| compound | symmetry | observed | method | magnetic moment [μB per atom] |
|---|---|---|---|---|
| Sr2AuNpS5 | Cmc21 | - | r²SCAN | 0.00 |
| YTiAs2 | R-3m | - | r²SCAN | 0.00 |
| YbAsS | Pnma, No. 62 | - | r²SCAN | 0.00 |
| K3IrF7 | Cm | - | r²SCAN | 0.09 |
| TiV3Fe4 | P4/mmm, No. 123 | - | r²SCAN | 0.36 |
| Rb6MnI8 | R-3, No. 148 | - | r2SCAN+U+rVV10 | 0.33 |
| CaV4O10 | Pmm2 | - | r2SCAN+U | 0.00 |
| Eu3Gd(PO4)4 | Cm, No. 8 | - | r²SCAN | 1.04 |
| Tl2BaPaF8 | I-4m2 | - | r²SCAN | 0.08 |
| VPdSi | Pnma | - | r²SCAN | 0.00 |
| MnRu3 | Imm2, No. 44 | - | r²SCAN | 0.00 |
| RbGaUCl6 | P-31c, No. 163 | - | r2SCAN+U | 0.22 |
| Rb3Hg2NiCl9 | P-3m1 | - | r2SCAN+U+rVV10 | 0.00 |
| Na2Mn(NH2)4 | P2_1/c, No. 14 | - | r²SCAN | 0.00 |
| Co2Ni5Pd5 | C2/m, No. 12 | - | r²SCAN | 0.80 |
| Ti4Fe3Co | Pmmm, No. 47 | - | r²SCAN | 0.14 |
| RbGd(SO4)2·H2O | P21/c | - | r²SCAN | 0.47 |
| Sc3CuZn2 | Cmmm, No. 65 | - | r²SCAN | 0.00 |
| Nb2MoSe2S4 | Cm, No. 8 | - | r2SCAN+rVV10 | 0.00 |
| VBr2·2H2O | C2/m, No. 12 | - | r2SCAN+U+rVV10 | 0.00 |
| ScMnAl5 | P4/mmm, No. 123 | - | r²SCAN | 0.00 |
| FeCo4 | C2/m | Fe0.2Co0.8 (alloy): saturation moment per atom 1.95 μB | r²SCAN | 2.10 |
| Ni2Pt2Cu | Immm, No. 71 | - | r²SCAN | 0.42 |
| Ni2CoS6 | C2/m, No. 12 | - | r2SCAN+rVV10 | 0.00 |